* the reaction Mo(CH2CHCHCH2)3* → Mo(CH2CHCHCH2)2(CH2CHCHCH)* + H* on Mo(110) precovered with 9.1 NH per nm², 1.75 nm² cell: harmonic transition-state theory on optB88-vdW//rev-vdW-DF2 (remark: the same calculation in rev-vdW-DF2 missed its lab check on clean surfaces' barriers; an adsorbed state may be short-lived; the layer has a lower arrangement that the search missed; the barrier may be too low, as DFT didn't follow the whole path; may be too fast, as any rise to the separated fragments isn't counted) log10 of the forward rate constant in s⁻¹ (200 °C) 4.0, log10 of the forward rate constant in s⁻¹ (300 °C) 5.6, log10 of the forward rate constant in s⁻¹ (400 °C) 6.7
* reaction Al(CH3CH(CH2)CH3)2(iPr-amd)* → Al(CH3CH(CH2)CH3)(iPr-amd)* + CH3CH(CH2)CH3* on Al-terminated NiAl(100), iPr-amd: N,N'-diisopropylacetamidinate: optB88-vdW//rev-vdW-DF2 (remark: the same calculation in rev-vdW-DF2 missed its lab check) activation barrier from the adsorbed reactant 0.57 eV, energy of the transition state relative to the gas-phase reactant -1.66 eV
* amorphous Ga-Zn oxide (Ga:Zn = 1:2), Ga atom (bonded to 4 O; 3.80 Å from the defect) (the lower in shift of 2 such) at an O vacancy with one H 3.9 Å away (charge -1; as H on metal; the missing O was bonded to 4 Zn; the metals nearest to the vacant site are Zn at 1.6 Å, Zn at 1.8 Å, Zn at 1.9 Å, Zn at 2.1 Å and Zn at 2.9 Å): r2SCAN (remark: not checked against measurements; a learned potential made the glass; it may ionize in a larger cell; metals trap two of the electrons, and in HSE06 such forms are almost never as stable as charge +1; without the cell's charged background, about 0.2 eV higher per unit of positive charge; with the core hole its sign may differ) initial-state Ga 1s binding-energy shift (relative to its element's mean in the defect-free film) -0.78 eV, initial-state Ga 1s binding-energy shift (relative to the same atom without the defect) -0.18 eV
* h-boron nitride, O-on-N substitution complexed with a B vacancy, at the measured lattice, charge -1, spin 1/2, about C2v symmetry, nucleus: B with 3 N at 1.39 to 1.47 Å, 1.39 Å from the atom with the most spin, mean of 2 alike: r2SCAN on HSE06 geometries quadrupole coupling eQVzz/h of ¹¹B 3.64 MHz, net spin on the atom (in its Voronoi cell) -0.006 electrons
* amorphous oxide with a metal composition of In:Ga:Zn = 2:2:1, O atom (neighbours Ga at 1.89 Å (which has 5 O), In at 2.06 Å (6 O), In at 2.25 Å (5 O)), quenched sample no. 6, free of defects, convolved with a 1 eV broadening function, energies calibrated on the observed peak of ZnO: LAK with a full core hole on r2SCAN geometries (remark: not checked against measurements; a learned potential made the glass) peak cross-section of the O K-edge absorption (1st of 3 peaks) 0.93 Mb, peak cross-section of the O K-edge absorption (2nd of 3 peaks) 0.61 Mb, peak cross-section of the O K-edge absorption (3rd of 3 peaks) 0.75 Mb
* hydroxylated α-cristobalite SiO2(101) (single silanols, 4.9 OH/nm²), band of the rock of CH3 bonded to Si (mixed with the antisymmetric Si-C stretch of CH3 bonded to Si; motion of the slab's own bonds; the 3rd highest in wavenumber of 3 such; 2 modes per cell) at the reacting site before the step O-SiMe3* + SiH2Cl2 → O-SiH2Cl* + SiMe3Cl (earlier: SiMe3(NMe2) binds at O-H and loses NMe2 as HNMe2), supercell cross-section 1.6 nm²: PBEsol (remark: not checked against measurements; less sure, as it couples to atoms that were held; rough, from few k-points) infrared intensity (per cell, summed over both in-plane directions) 6.3 km/mol
* Al at the coincidence interface of Ru(0001) with N-terminated wurtzite AlN(000-1), substituting on the most open Ru site, one solute atom per 0.76 nm², matched at 4:3 surface cells, rotated by 30°, AlN strained by 0.5% and 0.5%: r2SCAN (remark: not checked against measurements; an idealized interface, with no sites tried inside the AlN) segregation energy from a substitutional site in bulk Ru (negative if bound) -0.61 eV
* a-InZnO (In:Zn = 1:1), O atom (bonded to 3 In and 2 Zn; 3.32 Å from the defect) at an O vacancy (charge 0; the missing O was bonded to 3 In; nearest metals In at 2.0 Å, In at 2.3 Å, In at 2.6 Å, Zn at 3.2 Å and Zn at 3.3 Å): HSE06 on r2SCAN geometries (remark: such values missed their lab check; a learned potential made the glass; it may ionize in a larger cell; the sign means little, as η is near 1) quadrupole coupling C_Q of ¹⁷O 0.85 MHz
* B_i (intralayer) in free-standing monolayer 1T-HfS2: rev-vdW-DF2 (remark: a carrier spreads over the cell; such values missed their lab check) transition level above valence band (+1/0) 0.98 eV, transition level below conduction band (+1/0) 0.24 eV, transition level relative to the vacuum level (+1/0) -5.54 eV, transition level above valence band (0/-1) 1.44 eV, transition level below conduction band (0/-1) -0.22 eV, transition level relative to the vacuum level (0/-1) -5.08 eV
* HCOOH adsorbed on Si(100)-(2×1), with one F on each dimer atom, coverage 0.85 per nm², intact: r2SCAN+rVV10 (remark: at best metastable, as a reacted form is lower in r2SCAN+rVV10) net Bader charge on the adsorbate 0.02 e, vacuum level shift on adsorption -0.40 eV
* the reaction Ru(CH2CHCHCH2)(PhEt)* → Ru(PhEt)* + CH2CHCHCH2* on Ru(0001) precovered with 7.5 NH per nm², 1.59 nm² cell, PhEt: ethylbenzene: harmonic transition-state theory on RPBE//rev-vdW-DF2 (remark: an adsorbate's ring lies on the surface, and has nearly left its metal; the layer has a lower arrangement that the search missed; the barrier may be far too high, as the path may not begin at the reactant's lowest pose; a lower path may have been missed; only an estimate, as no saddle converged; may be too fast, as any rise to the separated fragments isn't counted; the reactant is unbound in this method, so this means little) log10 of the forward rate constant in s⁻¹ (200 °C) 3.3, log10 of the forward rate constant in s⁻¹ (300 °C) 5.6, log10 of the forward rate constant in s⁻¹ (400 °C) 7.2
* adsorbate-free cubic-phase TaN(100) with structural distortion, N atom (bonded to N, and to Ta of the surface) of intact adsorbed N2, areal coverage of 0.65 per square nanometer: r2SCAN on r2SCAN+rVV10 geometries (remark: the thin slab distorts; the surface is metastable, as it has a lower form) Bader charge of N (ground state) -0.29 e, Bader charge of N (with the core hole, counting its charge) -0.77 e, adsorbate's gain of Bader electrons with the core hole (which overstates the charge transfer) 1.07
* Pt(C3H2O4)2²⁻ ion in water solution, square planar, singlet, ligand bound by 4 carboxyl O; ligand, in any protonation state: malonate: B3LYP-D4/C-PCM with no outer waters highest harmonic wavenumber 3165 cm-1
* amorphous Ga-Zn oxide (Ga:Zn = 2:1), Ga atom (bonded to 4 O; to 5 O without the defect; 2.55 Å from the defect) at an O vacancy (charge +2; the missing O was bonded to 2 Ga and 1 Zn; nearest metals Zn at 1.7 Å, Ga at 2.2 Å, Ga at 2.6 Å, Ga at 3.1 Å and Zn at 3.1 Å): r2SCAN (remark: not checked against measurements; a learned potential made the glass; includes a lasting rearrangement of the glass; without the cell's charged background, about 0.2 eV higher per unit of positive charge; with the core hole its sign may differ) initial-state Ga 1s binding-energy shift (relative to its element's mean in the defect-free film) 0.10 eV, initial-state Ga 1s binding-energy shift (relative to the same atom without the defect) 0.12 eV
* tantalum disilicide (P6222, no. 180), interstitial C diffusion, along [001], the fastest diffusion direction: PBEsol + harmonic transition-state theory on rescaled r2SCAN geometries and vibrations (remark: not checked against measurements; most of the impurity would be trapped at vacancies, so a measured diffusivity would be lower) log10 of the diffusivity in m²/s (100 °C) -13.6, log10 of the diffusivity in m²/s (400 °C) -10.4, log10 of the diffusivity in m²/s (800 °C) -8.8, activation energy of diffusion (Arrhenius slope at 400 °C) 0.55 eV, log10 of the diffusion prefactor D0 in m²/s (400 °C) -6.2
* α-arsenic(III) telluride, interstitial Si: DD-RSH-CAM (remark: a lower state may be missing; the guest may have taken a host atom's site; spin-orbit coupling matters here, and is left out; this method missed its lab check) transition level above valence band (+2/0) 0.48 eV, transition level below conduction band (+2/0) 0.12 eV